Q: What does r²SCAN+rVV10 give for the (20-23) surface of BaBeSi [P63/mmc]?
A: The γ_surf is 0.87 J m⁻².